Calculated properties

Within PBE0-D3(BJ)/SMD//B3LYP-D4, the aqueous cleavage of the Si-Si bond of SiHF-Si on an edge of a ten-atom cage cut from silicon and capped with H, as on a (100) face (a cluster model of silicon) by OH⁻ with N(CH3)4⁺ (3 further explicit waters, etchant at 1 mol/L, its parts already together, associative path) (remark: this method missed its lab check; no saddle was found, so a constrained structure stands in for it) is found to have a first transition-state free energy with respect to infinitely separated reactants (silicon–oxygen bond formation and hydrogen transfer, 25 °C) of 30.1 kJ/mol and a Gibbs free energy ΔG at 25 °C of the second transition state, in which the Si–Si bond breaks, referenced to infinitely separated reactants of -12.1 kJ/mol.
Within rev-vdW-DF2//r2SCAN+rVV10, the etch step (*C)2(*CH)CH + HF(g) → (*C)(*CH)CHF + *CH (HF breaking the C-C back bond) on C(100)-(2×1):H diamond with one H per dimer C (1.01 nm² cell) (remark: not checked against measurements) is found to have an energy of adsorption before reaction (negative = favourable) of -0.10 eV and a ΔE$_{rxn}$ from isolated reactants to product of 3.37 eV.
the product complex of the gas-phase abstraction Ir(EtCp)(CO)2 + O → Ir(cyclo[C(CHCH3)CHCHCHCH])(CO)2 + OH (triplet) was studied in r2SCAN-D4//ωB97X-D3(BJ) (remark: not checked against measurements), where its H$_{rel}$ (298 K, separated reactants as zero) equals -164.3 kJ/mol.
Within ωB97M-V/C-PCM//B3LYP-D4, the aqueous cleavage of the Si-O bond of Si(OH)2-O in the ring Si(OH)2O(SiH2O)2 (a cluster model of strained SiO2) by HF2⁻ with NH4⁺ (3 further explicit waters, etchant at 1 mol/L, its parts already together, associative path) (remark: this method missed its lab check; the change with temperature is unreliable) is found to have a common logarithm of the transition-state theory (TST) rate per bond per second with 1 molar pre-associated etchant at 80 °C of 2.3.
Si–As bond cleavage in SiF$_{3}$–AsH$_{2}$ (cluster model of As-doped Si) by aqueous HF$_{2}$⁻ (3 further explicit waters, etchant at 1 mol/L, associative path) was studied in ωB97M-V/SMD//B3LYP-D4 (remark: this method missed its lab check), where its relative electronic energy of the first intermediate (adduct, separated reactants = 0) equals -78.0 kJ/mol, its ΔE$_{el}$ of the second saddle point vs. separated reactants, Si-F forms and H transfer equals -55.0 kJ/mol, its ΔE$_{elec}$ of INT2 (adduct) vs. separated reactants equals -84.2 kJ/mol, its ΔE$_{el}$ of TS3 relative to the separated reactants, Si-As cleavage and 2 H transfers equals -62.6 kJ/mol and its electronic energy of the product complex relative to the isolated reactants equals -188.6 kJ/mol.
a single Zr atom adsorbed on Mg(0001) was studied in transition-state theory on r2SCAN+rVV10 (remark: this method missed its lab check on barriers), where its site-to-site jump frequency per path along the easiest direction at 25 °C equals 4.2e+10 s⁻¹.
Co substituting for Si at the Σ5 (210)[001] symmetric tilt grain boundary in fluorite NiSi2 (one solute atom per 1.30 nm²) was studied in PBEsol (remark: not checked against measurements; the fracture surfaces are metastable; the cut leaves faces that lie above the crystal's plain ones), where its solute-induced change in the work of separation per solute atom in the Rice-Wang model, lowest-energy site on either fracture surface (negative = embrittling) equals 0.34 eV.
tetragonal (P42/nmc) ZrO2 with Al on 6.25% of the cation sites and H on 3.12% of the anion sites (stress-free, one quasi-random Zr30Al2O62H2 cell) was studied in HSE06 on r2SCAN+rVV10 geometries (remark: the same calculation in r2SCAN+rVV10 missed its lab check), where its E − E_Pca2_1 equals 0.9 meV per formula unit.